Simulation summary

[r2SCAN+U] Mo2ZrMnMg2Ba6O18 (space group I4/mmm): ΔHf = -2.9 eV atom⁻¹
[r2SCAN+rVV10] Ca4Ge2S3 (space group P-3m1): ΔHf = -1.8 eV atom⁻¹
[r2SCAN+rVV10] CaSrNCl (space group P2_1/m): ΔHf = -1.8 eV atom⁻¹
[optB86b-vdW] Bi2Te3 (space group P-3c1): ΔHf = -0.2 eV atom⁻¹; vs measured: Bi2Te3 (R-3m): formation enthalpy -77.4 kJ/mol (298 K)
[r²SCAN] PbAuPdP2 (space group Cmcm): ΔHf = -0.2 eV atom⁻¹
[r²SCAN] HfPdAuIn (space group F-43m): ΔHf = -0.6 eV atom⁻¹
[r²SCAN] Ti4Pt2N3 (space group P-3m1): ΔHf = -1.5 eV atom⁻¹
[r²SCAN] Nb7Pt2N6 (space group R3m): ΔHf = -1.1 eV atom⁻¹
[HSE06] Ca2Sb2O7 (space group Imma): ΔHf = -2.2 eV atom⁻¹
[r2SCAN+rVV10] zinc-blende GaAs (space group F-43m): ΔHf = -0.4 eV atom⁻¹; vs measured: formation enthalpy -71 kJ/mol (298 K)
[HSE06] Eu4WO7 (space group P21): ΔHf = -2.7 eV atom⁻¹
[r2SCAN+rVV10] Nb3MoInB4 (space group Immm): ΔHf = -0.7 eV atom⁻¹